Simulation summary

IrAl in Pm-3m, antiphase boundary on (110), with a shift of 1/2[1-11], after sliding sideways from the ideal structure, under 3% tensile strain along the plane's normal, counting the work against that constant stress | DFT (r2SCAN) (remark: this method missed its lab check) | planar fault energy: 345 mJ/m²
gold in Fm-3m, ISF lying in the (111) plane, 2% biaxial compressive strain in the plane | PBEsol on r²SCAN geometries (remark: not checked against measurements) | planar fault energy: 5.1 mJ/m²